Simulation summary

r²SCAN+rVV10 predicts that the etch step *YF + HF(g) → *YF-F + H (on 1 O) (HF splitting its H-F bond; once the site has reacted with 1 HF) on clean bixbyite Y₂O₃(111) surface (1.94 nm² slab model) has a product Y-F bond length (new bond) of 2.12 Å.
LAK on r²SCAN geometries predicts that an O atom (bonded to 2 In and 2 Ga; 3.71 Å from the defect) at an O vacancy holding one H (charge +1; as H on metal; the missing O was bonded to 1 In, 1 Ga and 1 Zn; nearest metals Ga at 1.7 Å, In at 2.0 Å, Zn at 3.2 Å, Ga at 3.2 Å and In at 3.7 Å) in amorphous In-Ga-Zn oxide (In:Ga:Zn = 3:2:1) (remark: such values missed their lab check; a learned potential made the glass; includes a lasting rearrangement of the glass; the sign means little, as η is near 1) has a ¹⁷O QCC (C_Q) of 2.17 MHz.
DD-PBE0 on HSE06 geometries gives S on O's site next to Zr on Hf's site in monoclinic HfO2 in P21/c (charge +1, spin 1/2, on the O site with 3 Hf at a mean 2.08 Å, about C1 symmetry, nucleus: O with 3 Hf at 2.06 to 2.23 Å and 1 S at 2.35 Å, 2.35 Å from the atom with the most spin) (remark: this charge is never the stable one) an isotropic hyperfine interaction with the oxygen-17 nucleus of -50.7 MHz, a ¹⁷O anisotropic hfi parameter (A∥ − a)/2 of -45.4 MHz, a quadrupolar coupling constant χ of oxygen-17 of -3.16 MHz and an integrated spin magnetization in the atom's Voronoi volume of 0.271 electrons.
r²SCAN on HSE06 geometries gives a B–Si defect pair (B_{Si}–Si_{Hf}) in HfSiO₄ in I4₁/amd, #141 (charge 0, spin 1/2, about C1 symmetry, nucleus: Si with 4 O at 1.59 to 1.66 Å, 3.13 Å from the atom with the most spin) (remark: a lower, rearranged state exists) an integrated spin magnetization in the atom's Voronoi volume of 0.005 electrons.
DFT (r2SCAN) gives F on Te's site next to a vacancy of Cd in zinc-blende CdTe in F-43m (in its lowest form at each charge) (remark: not checked against measurements) a minimum eigenvalue of the elastic dipole tensor P(q = -1), electron chemical potential at the VBM (positive for a defect that expands the host) of -10.4 eV, a second-largest principal value of the elastic dipole tensor P_ij at q = -1 with the Fermi level at the valence band edge (positive sign for expansion) of -6.6 eV and a largest principal elastic dipole component, q = -1, Fermi level referenced to and set at the VBM (positive sign for lattice dilation) of -6.1 eV.
ωB97M-V/SMD//B3LYP-D4 predicts that the reaction of HCl with the zirconium silicate model compound Zr(OSiH₃)₂(OH)-OSiH₃ to break the Zr–O bond under aqueous conditions (1 M pre-complexed etchant, +3 explicit H2O, new metal-ligand bond forms first) (remark: this method missed its lab check; B3LYP-D4 and ωB97M-V disagree, so the saddle may be misplaced; the metal has fewer neighbors than in many solids, so may react far more easily than its film; the metal may hold too few waters; ωB97M-V's barriers on metals are below measured ones; forms with a further bridge, which can be much lower, were left out) has a largest free energy barrier at 25 °C measured from the reactants or any preceding minimum of 52.6 kJ mol⁻¹ and a decadic logarithm of the Eyring–Polanyi rate per bond in s⁻¹ at 25 °C with the pre-formed etchant complex at 1 mol dm⁻³ of 3.6.
LAK on r²SCAN geometries predicts that an O atom (bonded to 2 In and 2 Ga; 2.43 Å from the defect) at interstitial H (charge +1; as a hydroxyl; nearest metals In at 2.5 Å, In at 2.6 Å, In at 2.8 Å, Ga at 2.8 Å and In at 3.1 Å) in amorphous In-Ga-O with In:Ga = 2:1 (remark: such values missed their lab check; a learned potential made the glass) has a ¹⁷O QCC (C_Q) of -2.21 MHz.
DD-PBE0 + transition-state theory with r²SCAN prefactors gives hydrogen interstitial (H_i) in amorphous In-Nb oxide with In:Nb = 5:1 (site-averaged) (remark: a learned potential made the glass; not checked against measurements) a log10 of the intersite proton jump rate in Hz at 100 °C, lowest-barrier hop between O sites, charge state +1 of 5.2, a log10 of the intersite proton jump rate in Hz at 250 °C, lowest-barrier hop between O sites, charge state +1 of 7.4 and a log10 of the intersite proton jump rate in Hz at 400 °C, lowest-barrier hop between O sites, charge state +1 of 8.6.
r²SCAN with HSE06 band edges predicts that a Cu interstitial (Cuᵢ) in ordered Ga₀.₇₅Al₀.₂₅P in P-43m, #215 (alloy with ordered site occupancies, growth conditions best suited to forming the defect, μ_Cu − μ_Cu(elemental) = 0 eV) (remark: a lower state may be missing; not checked against measurements) has a formation energy at the VBM for charge state +1 of 0.41 eV, a formation energy at the VBM for charge state 0 of 2.58 eV and an energy of defect formation with the Fermi level at the gap centre of 1.55 eV.
DD-PBE0 on HSE06 geometries gives an Al–Al defect pair (Al_{Ge}–Al_{Ge}) in tetragonal GeO₂ (charge -1, spin 1/2, about Cs symmetry, nucleus: Al with 6 O at 1.84 to 1.97 Å, part of the defect, 1.97 Å from the atom with the most spin) a ²⁷Al quadrupolar coupling constant of -4.27 MHz and an integrated spin magnetization in the atom's Voronoi volume of -0.006 electrons.
DFT (r2SCAN) predicts that an O atom (bonded to 1 In, 1 Ga and 1 Zn at 1.80 to 2.09 Å) in amorphous InGaZnO_x (In/Ga/Zn molar ratio 2/1/3) (pristine structure from quench run 5) (remark: such values missed their lab check; a learned potential made the glass) has a ¹⁷O QCC (C_Q) of 5.00 MHz and an EFG asymmetry parameter η of 0.17.
rev-vdW-DF2 predicts that the reaction CuCl* → Cu* + Cl* on Al/Cu-terminated η2-CuAl(001) (axes b < c < a) (remark: this method puts whole depositions too far uphill) has a surface reaction energy ΔE, each adsorbate in its own cell of 0.21 eV.
RPBE predicts that Mo lattice diffusion in face-centred cubic Ir (remark: the same calculation in r2SCAN missed its lab check) has a diffusion activation energy Q, including any defect formation of 4.37 eV.
DD-PBE0 on r²SCAN geometries gives an added silver atom in amorphous SiOₓ at x = 1.5 (averaged over cells with only the lowest-energy site of each counted) (remark: not checked against measurements; the glass is a bond-switching model; charge or spin leaves the guest in some cells) a (0/+) thermodynamic transition level above the valence band edge of 3.16 eV and a (−/0) thermodynamic transition level above the valence band edge of 3.74 eV.
DD-RSH-CAM gives Sn on Al's site in Al8SbAs7 in F-43m (an ordered alloy, on the 16e site with 4 As neighbours at a mean 2.48 Å) a shortest Sn–As bond length, q = +1 of 2.61 Å, a displacement of Sn from the lattice site in charge state +1 of 0.02 Å, a shortest Sn–As bond length, q = 0 of 2.67 Å and a displacement of Sn from the lattice site in charge state 0 of 0.15 Å.
HSE06 on r²SCAN geometries predicts that a Zn atom (bonded to 4 O; to 5 O without the defect; 3.86 Å from the defect) at an O vacancy holding one H (charge +1; as H on metal; the missing O was bonded to 3 Ga; nearest metals Ga at 1.7 Å, Ga at 2.7 Å, Ga at 2.8 Å, Ga at 3.1 Å and Ga at 3.4 Å) in amorphous Ga-Zn-O with Ga:Zn = 5:1 (remark: such values missed their lab check; a learned potential made the glass) has a ⁶⁷Zn quadrupolar coupling constant C_Q of 39.2 MHz.